Calculated properties

At the PET-OMat-S (machine-learned potential) level, BeGeAs2 (Cm, no. 8) shows a cell volume per atom of 20.4 Å³/atom.

According to vdW-DF-cx, a nanosheet of ordered GaTe0.5S0.5 (remark: doubtful: it includes the strain energy of another functional's geometry) has a ΔE_mix vs. isostructural 2D GaS and 2D GaTe of 31.86 meV per atom.

According to PET-OMAD-S (machine-learned potential), ZrAs2S6 (P42/m, no. 84) has a stiffness matrix element C44 of 4.67 GPa, a highest Γ-point phonon frequency of the simulation cell of 459.5 cm-1, a ν (Hill average) of 0.275, a polycrystalline longitudinal sound velocity of 2.893 km s⁻¹, a shear sound speed (polycrystalline) of 1.611 km s⁻¹ and an elastic Debye temperature θD of 177.9 K.

At the PBE level, gamma-molybdenum monocarbide shows an electronic density of states near the Fermi level (within about 0.4 eV) of 0.224 states/eV per atom.

At the r2SCAN level, the (110) face of SrCaPCl (P4/mmm, no. 123) (15.2 Å thin film) shows a CBM depth below vacuum of 2.48 eV.

At the r2SCAN level, a neutral Cd vacancy (site 1 of 3) in ordered Cd0.5Hg0.5Te (Cm, no. 8) (supercell size: 36 atoms, reference: pure elements) (remark: doubtful: it includes the strain energy of another functional's geometry) shows an E_form of 2.22 eV.

At the PBEsol level, the (001) face of BaNi2As2 (barium nickel arsenide) (C2/m, no. 12) (7.8 Å thin film) shows a vacuum work function of 4.09 eV.

According to MACE-MPA-0 (machine-learned potential), zinc metagermanate (C2/m, no. 12) has a highest Γ-point phonon frequency of the simulation cell of 714.7 cm-1.

At the r2SCAN level, P incorporated on the S sublattice (next to 3 Zr) in ZrVS4 (zirconium vanadium sulfide) (P-6m2, no. 187) (biaxial ε∥ = +1% on (0001), doping level 1/16) shows an electronic density of states near the Fermi level (within about 0.4 eV) of 0.298 states/eV per atom, a DOS spin polarization near EF of 17.65 %, a net spin magnetisation per cell of 4.754 μB and a max. atomic spin moment ms of 1.109 μB.

At the PBEsol0 level, Ti2SiGeO8 (Immm, no. 71) shows a calculated largest energy gap near the Fermi level of 3.520 eV and a calculated ε(lowest unoccupied) − ε(highest occupied) of 3.520 eV.

At the r2SCAN level, Au incorporated on the Zn sublattice (site 2 of 2) in ordered Mg0.5Zn0.5O (C2/m, no. 12) (1 out of 6) shows a lattice parameter a of 15.69 Å, a lattice constant b of 3.053 Å, a lattice constant c of 5.224 Å, a mean dopant–neighbour distance over the 6 closest atoms of 2.293 Å and a relative change in mean atomic volume of 4.151 %.

At the PBEsol level, ordered Sc0.5Al0.5N (R-3m, no. 166) shows a cell volume per atom of 9.7 Å³/atom.

According to HSE06@PBE, the (100) face of IrSbS (Pmn21, no. 31) (3.8 Å thin film) has a calculated direct gap Eg,dir of 0.853 eV.

According to HSE06, a nanosheet of Na2ReI3Br3 has a calculated energy gap of 2.54 eV.

According to PBEsol, Tl incorporated on the K sublattice in perovskite potassium nickel trifluoride (Pm-3m, no. 221) (1 out of 6) has a lattice parameter a of 3.988 Å, a mean dopant–neighbour distance over the 12 closest atoms of 2.854 Å and a relative change in mean atomic volume of 0.915 %.

According to WC, S substituting for C (next to 5 Ta and 1 Ti) in Ta3TiC4 (C2/m) (25% S) has an electronic density of states near the Fermi level (within about 0.4 eV) of 0.405 states/eV per atom.

According to LDA, the (010) face of TaMo4 intermetallic (Fmmm, no. 69) (8.9 Å thin film) has an electronic density of states near the Fermi level (within about 0.2 eV) of 0.909 states/eV per atom.

According to PBEsol, ordered InP0.75As0.25 (Cm, no. 8) (remark: without LO-TO splitting) has a highest-frequency Γ mode without LO–TO splitting of 321 cm-1.

At the LAK level, V2TaNbO8 (vanadium tantalum niobium oxide) (Imm2, no. 44) shows a magnetic moment per atom of 0.33 μB/atom.

At the LDA level, the (11-20) face of diyttrium carbide electride (R-3m, no. 166) (8.9 Å thin film) shows a calculated energy gap of 0.00 eV. Experiment gives bulk Y2C (R-3m) a band gap of 0 eV (metallic, no gap).

According to PBEsol, the (10-10) face of CoCu intermetallic (P-3m1, no. 164) (4.3 Å thin film) has a mean distance to the closest neighbouring atom of 2.415 Å, a z_max − z_min of the slab's atomic positions of 2.679 Å and a min. internuclear distance of 2.356 Å.

According to HSE06@PBE, the (010) face of silver sulfide (Cmcm, no. 63) (10.4 Å thin film) has a calculated direct gap Eg,dir of 2.506 eV. Experiment gives bulk Ag2S (α, acanthite, P21/c) a band gap of 0.9 eV (300 K, direct).

At the PBEsol level, the (100) surface of TaAs (I41md) (5.1 Å film) shows a mean distance to the closest neighbouring atom of 2.557 Å, a z_max − z_min of the slab's atomic positions of 3.776 Å and a min. internuclear distance of 2.442 Å.

According to PBEsol, the (001) surface of NiO (Fm-3m) (10.2 Å film) (remark: not the ground state) has a vacuum work function of 4.41 eV. Experiment gives NiO (NaCl type, Fm-3m) a work function of 5.55 eV.